crystal & space group & system & method & remark & result \\
\hline
W4V2CN & P-3m1 & - & HSE06 & - & density of states within about 0.2 eV of the Fermi level 0.574 states/eV per atom \\
TaSi & Immm & - & PBEsol & - & electron-phonon coupling constant λ 0.137; electrons' mean free path at 300 K 18.19 nm \\
Sc4PSb3 & Cmmm & - & PBEsol+SOC & - & density of states within about 0.2 eV of the Fermi level 0.200 states/eV per atom \\
ordered Cd0.25Hg0.75Se & I-42m & - & PBEsol & - & volume 28.7 Å³/atom \\
InGa3PSb3 & P3m1 & -3% uniaxial strain along [1-100], other dimensions held & mBEEF & - & density of states within about 0.2 eV of the Fermi level 0.066 states/eV per atom \\
Mg3HfZr2Ni6 & Immm & - & mBEEF & - & formation energy -0.39 eV/atom \\
HfW & Fd-3m & - & PBEsol & - & density of states within about 0.2 eV of the Fermi level 1.120 states/eV per atom; mean Fermi velocity 5.469 10⁵ m/s \\
Pd7Fe & Fm-3m & - & PBEsol & - & magnetic moment 0.71 μB/atom \\
Hf2GaN & P63/mmc & - & MACE-MPA-0 (machine-learned potential) & without LO-TO splitting & highest zone-center phonon 329 cm-1 \\
InSn & P4/mmm & at 3 GPa & HSE06 & - & volume 25.7 Å³/atom \\
K2Cu2SeTe & P-6m2 & - & r2SCAN & without LO-TO splitting & highest zone-center phonon 213 cm-1 \\
Al4PAs3 & I-42m & - & PBEsol & - & static dielectric constant 11.3 \\
VPt2 & I4/mmm & - & HSE06 & without LO-TO splitting & highest zone-center phonon 196 cm-1 \\
ZrTi2Se6 & P-3m1 & - & rVV10 & - & volume 23.6 Å³/atom \\
2H delafossite CuAlO2 & - & -2.4% biaxial strain in the (11-20) plane & HSE06 & - & calculated band gap 3.71 eV \\
Rb2PdF5 & P4/mmm & +1.2% biaxial strain in the (100) plane & HSE06 & - & volume 20.5 Å³/atom \\
InGa3As3N & Pm & - & PBEsol & - & lowest optical phonon at the zone centre (negative if imaginary) 50.00 cm⁻¹ \\
In2AlAs3 & C2221 & - & PBEsol & - & bulk modulus 61 GPa \\
Hf2CN4 & P-3m1 & - & HSE06 & - & volume 12.3 Å³/atom \\
Ag2HgSnS3Se & Cm & +2% uniaxial strain along [010] & PBEsol & - & energy relative to the unstrained cell 1.253 meV/atom; uniaxial stress, positive in tension 0.809 GPa \\
Ti2Mo2S5Se3 & P3m1 & - & r2SCAN+D3(BJ) & - & formation energy -1.12 eV/atom \\
LuNi & Pm-3m & - & HSE06 & - & density of states within about 0.2 eV of the Fermi level 0.455 states/eV per atom; mean Fermi velocity 9.172 10⁵ m/s \\
BaPt3Ga4 & P4/mmm & - & PBEsol & - & resistivity at 300 K 24.9 μΩ cm \\
LaScSe2 & R3m & - & optB86b-vdW & - & volume 24.0 Å³/atom \\
In2Ga2SSe3 & Pm & - & r2SCAN+D4 & doubtful & mean electronic relative permittivity 6.702; long-wavelength refractive index (mean over directions) 2.589 \\
Ba2CdO3 & Immm & - & GW (G0W0 from r2SCAN) & - & calculated band gap 2.99 eV \\
La4Lu2O9 & P3m1 & - & PET-OMAD-S (machine-learned potential) & doubtful: it relaxed to a cell whose proportions differ from the given one's by over 8% & lowest optical phonon at the zone centre (negative if imaginary) 66.66 cm⁻¹ \\
CsSnTeS2 & P1 & - & PBEsol & - & shear modulus (Hill average) 5.32 GPa; Young's modulus (Hill average) 14.15 GPa; highest zone-centre vibration of the computed cell 439.1 cm⁻¹; energy of mixing from CsSnS3 and CsSnTe3 in the P-1 structure 38.69 meV/atom; Poisson's ratio (Hill average) 0.331; longitudinal speed of sound in a polycrystal 2.248 km/s \\
Sc3AlC & Cmmm & - & HSE06 & - & volume 18.4 Å³/atom \\
Bi3InS6 & R3m & - & LDA & - & volume 23.6 Å³/atom \\
Ba2CoGa & R3m & - & r2SCAN & - & volume 35.6 Å³/atom \\
F & Cmce & at 1 GPa & HSE06+D3 & without LO-TO splitting & highest zone-center phonon 1096 cm-1 \\